compound, space group, system, functional, remark, result
HCl adsorbed on Al-terminated γ-TiAl(110) precovered with 11.0 Cl per nm², -, 1.37 nm² cell, rev-vdW-DF2, this method missed its lab check on clean surfaces; the surface itself rearranges; the layer rearranges into a lower form than its reference; may include a further rebuilding of the surface; the layer is metastable, adsorption energy (negative if bound) -0.18 eV; change in adsorption energy from the clean surface (positive if weaker) 0.07 eV
"oxygen-modified NiSi(010) (initially bare, 21.3 adsorbed O/nm², Pnma indexing with b as the smallest lattice constant)", -, 1.13 nm² cell, r2SCAN+rVV10, "a rebuilt layer, which a real surface needn't reach; the starting surface has a lower form", work function 5.49 eV; change in work function from the unmodified surface 0.71 eV
monoclinic ZrO2, -, "Mg_Zr–Si_Zr pair, charge -1, spin 1/2, about C1 symmetry, nucleus: O with 2 Zr at 2.09 to 2.15 Å, with the most spin", HSE06, this charge is never the stable one, net p spin on the atom (in its PAW sphere) 0.691 electrons
surface reaction Ru(acac)3(ads) → Ru(acac)2(ads) + acac(ads) on Ru(0001) at an initial Si coverage of 12.6 nm⁻², -, "1.59 nm² cell, acac: acetylacetonate", harmonic transition-state theory on RPBE//rev-vdW-DF2, "the surface itself rearranges; an adsorbed state may be short-lived; the layer has a lower arrangement that the search missed; the search may have missed a lower arrangement of the layer; the path may rise further; only an estimate, as no saddle converged; may be too fast, as any rise to the separated fragments isn't counted; the reactant is unbound in this method, so this means little", log10 of the forward rate constant in s⁻¹ (200 °C) -5.8; log10 of the forward rate constant in s⁻¹ (300 °C) -2.7; log10 of the forward rate constant in s⁻¹ (400 °C) -0.5
corundum (Al2O3), -, "Rh_Al, charge -1, spin 1/2, about C1 symmetry, nucleus: O with 3 Al at 1.82 to 1.99 Å and 1 Rh at 2.07 Å, 2.07 Å from the atom with the most spin", HSE06, -, net p spin on the atom (in its PAW sphere) 0.007 electrons
zinc-blende CdTe, F-43m, "S on Te's site, with the pure elements as reservoirs", HSE06, not checked against measurements, formation energy with Fermi level in mid gap -0.24 eV; most stable charge with Fermi level in mid gap 0.00 e; formation energy with Fermi level at valence band top (charge 0) -0.24 eV
"Cl-covered Ge(100) at 9.4 Cl atoms/nm², starting from the clean p(2×2) buckled-dimer surface", -, "removal of one surface atom as GeCl4(g), 1.28 nm² cell", rev-vdW-DF2//r2SCAN+rVV10, "not checked against measurements; a rebuilt layer, which a real surface needn't reach; an upper bound", "removal energy (at the easiest site found, with any ligands taken from the surface) 1.12 eV"
the reaction ZrCl4* + AlH2* → AlH2Cl* + ZrCl3* on Al-terminated D023-ZrAl3(110), -, -, harmonic transition-state theory on RPBE//rev-vdW-DF2, -, "log10 of the forward rate constant in s⁻¹ (200 °C, per site at unit coverages) 7.6; log10 of the forward rate constant in s⁻¹ (300 °C, per site at unit coverages) 8.5; log10 of the forward rate constant in s⁻¹ (400 °C, per site at unit coverages) 9.1; log10 of the backward rate constant in s⁻¹ (300 °C, per site at unit coverages) 9.5"
"In-Ga-Zn oxide (amorphous, 2:1:2 metal atomic ratio)", -, "O atom (bonded to 2 In, 1 Ga and 1 Zn; 3.31 Å from the defect) at an O vacancy (charge +2; the missing O was bonded to 2 In, 1 Ga and 1 Zn; nearest metals Ga at 1.6 Å, Zn at 2.1 Å, In at 2.6 Å, In at 2.8 Å and Zn at 3.4 Å)", r2SCAN, such values missed their lab check; a learned potential made the glass, quadrupole coupling C_Q of ¹⁷O -3.49 MHz; field-gradient asymmetry η 0.53
amorphous In-Zn oxide (In:Zn = 1:2), -, "Zn atom (with a share of the trapped electrons; neighbours O at 1.96, 1.99 and 2.08 Å; nearest metal Zn at 2.44 Å; 1.65 Å from the defect) at an O vacancy (charge 0; the missing O was bonded to 3 Zn; nearest metals Zn at 1.5 Å, Zn at 1.7 Å, Zn at 1.7 Å, Zn at 2.9 Å and Zn at 3.2 Å)", r2SCAN, such values missed their lab check; a learned potential made the glass, quadrupole coupling C_Q of ⁶⁷Zn 16.5 MHz; field-gradient asymmetry η 0.82
amorphous oxide of Ga and Zn in the atomic ratio 2:1, -, "O atom (bonded to 2 Ga and 2 Zn; to 2 Ga and 1 Zn without the defect; 2.57 Å from the defect) at an O vacancy (charge +2; the missing O was bonded to 2 Ga and 1 Zn; nearest metals Ga at 2.0 Å, Ga at 2.3 Å, Zn at 2.5 Å, Ga at 3.1 Å and Ga at 3.4 Å)", r2SCAN, "not checked against measurements; a learned potential made the glass; includes a lasting rearrangement of the glass; without the cell's charged background, about 0.2 eV higher per unit of positive charge; with the core hole its sign may differ", initial-state O 1s binding-energy shift (relative to its element's mean in the defect-free film) 0.86 eV; initial-state O 1s binding-energy shift (relative to the same atom without the defect) 0.44 eV
gas-phase adduct of Ga(CH3O)2(CH3) with CH3OH preceding protonolysis to Ga(CH3O)3 and CH4, -, singlet, ωB97M-V//ωB97X-D3(BJ), not checked against measurements, enthalpy at 298 K relative to the separated reactants -67.3 kJ/mol
surface reaction Cu(CF3C(O)CC(CF3)O)(ad) → Cu(ad) + CF3C(O)CC(CF3)O(ad) on Al/Cu-terminated η2-CuAl (001) in the b < c < a axis convention, -, -, harmonic transition-state theory on rev-vdW-DF2, this method missed its lab check on barriers; an earlier saddle may be higher, "log10 of the forward rate constant in s⁻¹ (200 °C) 10.3; log10 of the forward rate constant in s⁻¹ (300 °C) 10.6; log10 of the forward rate constant in s⁻¹ (400 °C) 10.9; log10 of the backward rate constant in s⁻¹ (300 °C, per site at unit coverages) 9.0"
water-induced In–N bond scission in aqueous InF2(H2O)-NHIn(OH)2(H2O) (a molecular model of InN), -, "3 further explicit waters, in pure water, hydrolysis", PBE0-D3(BJ)/SMD//B3LYP-D4, "this method missed its lab check; includes the metal's uptake of water; the metal may hold too few waters; forms with a further bridge, which can be much lower, were left out", "Gibbs energy of the reactant complex relative to the separated reactants (25 °C) -41.8 kJ/mol; Gibbs energy of the transition state relative to the separated reactants (In-N breaks and H transfer, 25 °C) 20.7 kJ/mol; Gibbs energy of the product complex relative to the separated reactants (25 °C) -45.4 kJ/mol"
reaction 5 Ta(CH3)3Cl2(g) + 25/3 NH3(g) → Ta5N6(s) + 7/6 N2(g) + 15 CH4(g) + 10 HCl(g), -, -, optB88-vdW//rev-vdW-DF2, "this method missed its lab check, putting depositions too far uphill", electronic reaction energy -10.87 eV; reaction free energy with each gas at 1 bar (200 °C) -17.89 eV; reaction free energy with each gas at 1 bar (300 °C) -19.07 eV; reaction free energy with each gas at 1 bar (400 °C) -20.23 eV
diamond cubic Si, Fd-3m, "In on Si's site next to Zn on Si's site, net spin 1 μB at charge 0 and 0 μB at charge -1", HSE06, -, mass-weighted displacement ΔQ between the charge states (0/-1) 0.84 amu^½ Å; largest displacement of an atom between the charge states (0/-1) 0.05 Å